Within DFT-r2SCAN, Ti2TcGa (#123) is found to have a mean net atomic charge of Ti from Bader analysis of 1.24 e, a mean net atomic charge of Tc from Bader analysis of -1.43 e and a mean net atomic charge of Ga from Bader analysis of -1.05 e.
Ca3AgSn (#63) was studied in DFT-r2SCAN, where its mean net atomic charge of Ca from Bader analysis equals 1.26 e, its mean net atomic charge of Ag from Bader analysis equals -1.65 e and its mean net atomic charge of Sn from Bader analysis equals -2.13 e.
Within DFT-r2SCAN, PmO(OH) (#11) is found to have a mean net atomic charge of Pm from Bader analysis of 2.20 e, a mean net atomic charge of O from Bader analysis of -1.37 e and a mean net atomic charge of H from Bader analysis of 0.55 e.
Rh3SiB (P21/m) was studied in DFT-r2SCAN, where its mean net atomic charge of Rh from Bader analysis equals -0.38 e, its mean net atomic charge of Si from Bader analysis equals 0.91 e and its mean net atomic charge of B from Bader analysis equals 0.25 e.
Within DFT-r2SCAN, SmPd2Si2 (I4/mmm) is found to have a mean net atomic charge of Sm from Bader analysis of 1.64 e, a mean net atomic charge of Pd from Bader analysis of -0.81 e and a mean net atomic charge of Si from Bader analysis of -0.01 e.
HgHfSe2 (#166) was studied in r2SCAN+rVV10, where its mean net atomic charge of Hg from Bader analysis equals 0.04 e, its mean net atomic charge of Hf from Bader analysis equals 2.06 e and its mean net atomic charge of Se from Bader analysis equals -1.05 e.
Within DFT-r2SCAN, lanthanum silver oxysulfide (#54) is found to have a mean net atomic charge of Ag from Bader analysis of 0.29 e, a mean net atomic charge of La from Bader analysis of 2.07 e, a mean net atomic charge of O from Bader analysis of -1.34 e and a mean net atomic charge of S from Bader analysis of -1.03 e.
Within DFT-r2SCAN, TiIrPtZn (#216) is found to have a mean net atomic charge of Ti from Bader analysis of 1.63 e, a mean net atomic charge of Ir from Bader analysis of -1.11 e, a mean net atomic charge of Pt from Bader analysis of -1.06 e and a mean net atomic charge of Zn from Bader analysis of 0.54 e.
Sc3Ag4Sn4 (#71) was studied in DFT-r2SCAN, where its mean net atomic charge of Sc from Bader analysis equals 1.53 e, its mean net atomic charge of Ag from Bader analysis equals -0.53 e and its mean net atomic charge of Sn from Bader analysis equals -0.62 e.
Within r2SCAN+rVV10, Cs5Mn2S6 (#15) is found to have a mean net atomic charge of Cs from Bader analysis of 0.80 e, a mean net atomic charge of Mn from Bader analysis of 1.21 e and a mean net atomic charge of S from Bader analysis of -1.07 e.
Within DFT-r2SCAN, AgCuAs2O6 (#15) is found to have a mean net atomic charge of Ag from Bader analysis of 0.76 e, a mean net atomic charge of Cu from Bader analysis of 0.81 e, a mean net atomic charge of As from Bader analysis of 2.75 e and a mean net atomic charge of O from Bader analysis of -1.18 e.
Within DFT-r2SCAN, ScZr2Rh (#139) is found to have a mean net atomic charge of Sc from Bader analysis of 1.38 e, a mean net atomic charge of Zr from Bader analysis of 0.24 e and a mean net atomic charge of Rh from Bader analysis of -1.86 e.